Computed values

Formula & Case & Method & Remark & Co 2p3/2 core-level binding energy (CLBE, Fermi-level reference, aligned to one measured peak) [eV] \\
\hline
Co(0001) (clean surface) & surface Co atom (bonded to 9 Co, and to 2 C of the adsorbate; 0.1 Å above the adsorbate-free surface's top heavy atom) beside intact adsorbed C2H4, 1.19 nm⁻² coverage & r2SCAN ΔSCF on r2SCAN+rVV10 geometries & its calibration, in a metal, may not carry over; about the mean of a spin-split line & 778.48 \\